Calculated properties

AgNi2GaF8(100) surface (space group Cmmm), 10.0 Å thick layer / WC (remark: doubtful: it includes the strain energy of another functional's geometry) / surface energy: 0.56 J/m²
BaHfSe3(001) surface (space group Cmcm), 13.0 Å thick layer / r²SCAN / surface energy: 0.42 J/m²
CrIrAl2 (space group Fm-3m), (110) surface, 8.5 Å film / HSE06 (remark: doubtful: it includes the strain energy of another functional's geometry) / surface energy: 1.72 J/m²
YNbN2(100) surface (space group Pnma), 11.2 Å thick layer / r²SCAN / surface energy: 2.64 J/m²
ScTlGeCl6 (space group P312), (11-20) surface, 10.0 Å film / HSE06 / surface energy: 0.13 J/m²
Ca2LaAg2Ge2(11-20) surface (space group R-3m), 11.4 Å thick layer / PBEsol / surface energy: 1.00 J/m²
Bi3Sb2Te2 (space group C2/m), (100) surface, 21.6 Å film / r²SCAN / surface energy: 0.17 J/m²
Ag5Cu (space group P-3m1), (10-10) surface, 12.3 Å film / EAM (force field) / surface energy: 1.04 J/m²